Compound; Space group; System; Theory; Remark; Result
InGaZnO4 (R3m) with [Nb_Ga] = 7.7×10²⁰ cm⁻³ (6.25% of all Ga sites); -; ordered uncharged dopants of point symmetry m, crystal with separate gallium and zinc layers, r2SCAN-optimized lattice of the undoped material, spin-orbit effects ignored; DFT (r2SCAN); "not checked against measurements; another form is close in energy, and other methods may prefer it; one dopant per cell can't show mixed charge states"; free-electron-to-donor ratio n/N_D 1
electron-attachment-induced NCO loss from gas-phase Al(NCO)2 giving Al(NCO)⁻; -; -; ωB97M-V//ωB97X-D3(BJ); not checked against measurements; reaction threshold energy from thermochemistry at 0 K 2.92 eV
splitting of CCCCO* into co-products CCC* and CO* on the (10-11) face of ruthenium; -; -; harmonic transition-state theory on r²SCAN+rVV10//rev-vdW-DF2; the same calculation in rev-vdW-DF2 missed its lab check on barriers; "decadic logarithm of the forward rate coefficient in s⁻¹ at 200 °C 9.5; decadic logarithm of the forward rate coefficient in s⁻¹ at 300 °C 10.2; decadic logarithm of the forward rate coefficient in s⁻¹ at 400 °C 10.7; log10 k_b (s⁻¹ per site, unit coverages) at 300 °C 1.0"
ZnO; -; N_{O}, total spin moment of 2 μB in the +3 charge state and 1 μB in the +2 charge state; HISS; "one charge is never the lowest (negative U); such values missed their lab check"; "structural relaxation energy of the q = +3 state from the atomic positions of the q = +2 state 1.38 eV; Huang-Rhys parameter for charge state +3, from the relaxed geometry of charge state +2 46; effective phonon frequency ħΩ for charge state +3 in the +3/+2 configuration coordinate diagram 27 meV; structural relaxation energy of the q = +2 state from the atomic positions of the q = +3 state 1.51 eV; Huang-Rhys parameter for charge state +2, from the relaxed geometry of charge state +3 47; effective phonon frequency ħΩ for charge state +2 in the +3/+2 configuration coordinate diagram 30 meV"
gaseous SbClBr; -; name: bromochloroantimony; CCSD(T)//ωB97X-D3(BJ); "not checked against measurements; a ground state's spin is unsure"; "adiabatic electron affinity 1.91 eV; VDE of the anion 3.51 eV"
hydroxylated (-111) surface of monoclinic ZrO2, with 4.5 bridging OH groups per nm²; -; "reaction MoCl5 → MoCl4* + Cl* at a full inhibitor layer of (dimethylamino)trimethylsilane (bound by SiMe3(NMe2) + H* → SiC3H9* + C2H7N; 3.0 per nm²), less one molecule per cell,, surface cell area 1.33 nm²"; r²SCAN+rVV10; -; "Bader partial charge on the reacting Zr atom in the transition-state structure 2.67 e; Bader partial charge on the reacting O atom in the transition-state structure -1.02 e; Bader partial charge on the reacting Mo atom in the transition-state structure 2.21 e; Bader partial charge on the reacting Cl atom in the transition-state structure -0.68 e"
ZnInGaO4; R3m; vacancy on O's site, ordered model, (3 Ga + 1 Zn)-coordinated O site, charge +2, no free-carrier scattering, 1e20 defects/cm³, 300 K, relaxation-time approximation; PBEsol (partly with r²SCAN force constants) + T-matrix and Boltzmann transport; "the same calculation in r2SCAN missed its lab check on dopants that give free carriers; the defect's scattering is probably a little low; the change in the bonds probably reaches beyond the atoms calculated; the real, disordered material conducts heat much less well; a lower structure may have been missed; this charge state may not be the stable one"; "ν at 50% cumulative κ_L 1.3 THz; phonon mean-free-path threshold below which 50% of heat conduction occurs 230 nm"
cubic SiC; #216; pure shear stress on the (111) plane in the [1-10] direction; DFT (r2SCAN); -; "τ_true(γ = 1.4%) 2.32 GPa; τ_true(γ = 3.5%) 5.78 GPa; τ_true(γ = 7%) 11.3 GPa; τ_true(γ = 10.5%) 16.5 GPa; τ_true(γ = 14%) 21.1 GPa; τ_true(γ = 17.5%) 25.1 GPa"
gaseous GeMe3(OtBu); -; name: (tert-butoxy)trimethylgermane; ωB97M-V without VV10//ωB97X-D3(BJ); not checked against measurements; average static electronic dipole polarizability 18.1 Å³
bilayer of WSSe (Se-W-S from the bottom) on MoSSe (Se-Mo-S from the bottom) in AbA BcB stacking; -; site order bottom to top, uppercase = anion, coherently strained layers; DFT-LDA; not checked against measurements; "interlayer spacing d (between the facing atomic planes) 3.017 Å; potential step (top vacuum minus bottom vacuum) -1336.9 mV; interlayer shear phonon frequency with the layers treated as rigid 18.3 cm-1; interlayer breathing mode frequency in the rigid-layer approximation 30.1 cm-1"
[Cu(C6H5N3)(H2O)2]+ in aqueous media; -; "distorted T-shaped, singlet, ligand bound by 1 ring N, protonated at ring N; ligand, in any protonation state: benzotriazole"; ωB97M-V/SMD//B3LYP-D4 with no outer waters; -; "WBI(Cu–N_ring) 0.27; smallest Cu–O(water) Wiberg bond index (WBI) 0.07; maximum Cu–OH₂ Wiberg bond index 0.16"
CH3CHC adsorbed on Si-terminated ZrSi2(021) (axes c < a < b); -; -; r²SCAN+rVV10//rev-vdW-DF2; the same calculation in rev-vdW-DF2 missed its lab check; formation energy relative to CH4(g) and H2(g) 3.01 eV